orthorhombic GdCo₂B₆ (Immm); DFT-r2SCAN; calculated density: 7.10 g/cm^3; E_compound − E_competing phases: 43 meV/atom; cohesive energy: 6.07 eV/atom; N(EF): 0.28 per eV per atom
Sc3Ir2In3 (P-62m); DFT-r2SCAN; calculated density: 9.08 g/cm^3; E_compound − E_competing phases: 3 meV/atom; N(EF): 0.59 per eV per atom
monoclinic Ca₂VO₃ (C2/m); r²SCAN+U; calculated density: 4.03 g/cm^3; E_compound − E_competing phases: 35 meV/atom
orthorhombic SiSe (Cmc2₁); r²SCAN+rVV10; calculated density: 3.64 g/cm^3; E_compound − E_competing phases: 47 meV/atom; cohesive energy: 4.09 eV/atom
MnP-type WP (Pnma); DFT-r2SCAN; calculated density: 12.27 g/cm^3; cohesive energy: 6.07 eV/atom; N(EF): 0.37 per eV per atom [measured: density 12.3 g/cm³ (MnP-type)]
tetragonal CaSnSe₂ (P4/mmm); r²SCAN+rVV10; calculated density: 4.97 g/cm^3; E_compound − E_competing phases: 23 meV/atom; cohesive energy: 4.14 eV/atom; N(EF): 0.00 per eV per atom
beta-AuSe; optB86b-vdW; calculated density: 9.89 g/cm^3; E_compound − E_competing phases: -24 meV/atom; N(EF): 0.13 per eV per atom
tetragonal Sr₂Ca₂P₂O (I4/mmm); DFT-r2SCAN; calculated density: 3.37 g/cm^3; E_compound − E_competing phases: -78 meV/atom; cohesive energy: 4.41 eV/atom
tetragonal BaGdCuO₂(BO₃) (P4bm); DFT-r2SCAN; calculated density: 6.70 g/cm^3; E_compound − E_competing phases: -3 meV/atom; cohesive energy: 6.09 eV/atom
Tl4GeS4 (Cc); DFT-r2SCAN; calculated density: 6.55 g/cm^3; E_compound − E_competing phases: -26 meV/atom; cohesive energy: 3.18 eV/atom [measured: Tl4GeS4 (monoclinic): density 6.83 g/cm³ (X-ray density)]
rhombohedral Lu₂Co₃Ru (R-3m), no spin; DFT-r2SCAN; calculated density: 11.79 g/cm^3; cohesive energy: 4.98 eV/atom; N(EF): 1.194 per eV per atom
tetragonal V₅Mn₄Os (P4/mmm); DFT-r2SCAN; calculated density: 8.28 g/cm^3; E_compound − E_competing phases: 15 meV/atom; cohesive energy: 4.69 eV/atom; N(EF): 0.63 per eV per atom
tetragonal CoNi₄ (I4/mmm); DFT-r2SCAN; calculated density: 9.26 g/cm^3; E_compound − E_competing phases: 8 meV/atom; cohesive energy: 4.67 eV/atom; N(EF): 1.03 per eV per atom
triclinic NbV₂O₆ (P1); DFT-r2SCAN; calculated density: 4.72 g/cm^3; cohesive energy: 6.34 eV/atom; N(EF): 0.10 per eV per atom
monoclinic Li₂Sn(OH)₆ (P2₁/c); DFT-r2SCAN; calculated density: 3.07 g/cm^3; E_compound − E_competing phases: -6 meV/atom; cohesive energy: 3.98 eV/atom
tetragonal CuAl₃P₂Se₂ (P-4m2); DFT-r2SCAN; calculated density: 3.59 g/cm^3; E_compound − E_competing phases: 6 meV/atom; cohesive energy: 4.06 eV/atom
rhombohedral Sc₃TiO₆ (R-3); DFT-r2SCAN; calculated density: 3.97 g/cm^3; E_compound − E_competing phases: 24 meV/atom; cohesive energy: 7.04 eV/atom
orthorhombic MnNi₄ (Cmmm); DFT-r2SCAN; calculated density: 8.71 g/cm^3; E_compound − E_competing phases: 2 meV/atom; cohesive energy: 4.53 eV/atom; N(EF): 0.56 per eV per atom
valentinite (Sb₂O₃); DFT-r2SCAN; calculated density: 5.66 g/cm^3; E_compound − E_competing phases: -55 meV/atom; cohesive energy: 4.13 eV/atom [measured: density 5.76 g/cm³ (valentinite); Sb2O3 (phase not stated): cohesive energy 4.0547 eV per atom (0 K)]
triclinic ScPS₄ (P-1); r²SCAN+rVV10; calculated density: 2.57 g/cm^3; E_compound − E_competing phases: -49 meV/atom; cohesive energy: 4.44 eV/atom
orthorhombic HfSi (Cmcm), no spin; DFT-r2SCAN; calculated density: 10.17 g/cm^3; cohesive energy: 6.37 eV/atom; N(EF): 0.219 per eV per atom [measured: HfSi (Pnma): density 10.28 g/cm³ (X-ray)]
rhombohedral MgGeF₆ (R-3); DFT-r2SCAN; calculated density: 3.68 g/cm^3; E_compound − E_competing phases: -120 meV/atom; cohesive energy: 4.50 eV/atom
monoclinic ordered Sb₂Te₁.₅Se₁.₅ (Cm); vdW-DF-cx; calculated density: 6.30 g/cm^3; E_compound − E_competing phases: -1 meV/atom
monoclinic Y₃CoAl₃ (C2/m); DFT-r2SCAN; calculated density: 4.34 g/cm^3; E_compound − E_competing phases: 37 meV/atom; cohesive energy: 4.38 eV/atom; N(EF): 0.65 per eV per atom
tetragonal BaCu₂V₂O₈ (I-42d); r²SCAN+U; calculated density: 4.92 g/cm^3; E_compound − E_competing phases: -4 meV/atom
BaCoSbH2 (P63/mmc); DFT-r2SCAN; calculated density: 6.18 g/cm^3; E_compound − E_competing phases: 96 meV/atom; cohesive energy: 3.24 eV/atom; N(EF): 0.35 per eV per atom
monoclinic Pb₂V₃O₉ (Cc); r²SCAN+U; calculated density: 6.17 g/cm^3; E_compound − E_competing phases: 5 meV/atom
B1 CaPo; DFT-r2SCAN; calculated density: 5.92 g/cm^3; E_compound − E_competing phases: -428 meV/atom; cohesive energy: 3.77 eV/atom [measured: density 6.04 g/cm³ (halite type)]
tetragonal LiCaPaF₈ (I-4); DFT-r2SCAN; calculated density: 4.74 g/cm^3; E_compound − E_competing phases: 0 meV/atom; cohesive energy: 5.50 eV/atom
monoclinic MgRuO₄ (P2/c); DFT-r2SCAN; calculated density: 4.89 g/cm^3; E_compound − E_competing phases: 43 meV/atom; cohesive energy: 4.83 eV/atom
orthorhombic Sr₂SiO₄; DFT-r2SCAN; calculated density: 4.56 g/cm^3; E_compound − E_competing phases: 6 meV/atom; cohesive energy: 6.09 eV/atom [measured: density 4.5 g/cm³ (orthorhombic, 298 K)]
Nowotny–Juza LiCdAs; DFT-r2SCAN; calculated density: 5.21 g/cm^3; E_compound − E_competing phases: -73 meV/atom; cohesive energy: 2.43 eV/atom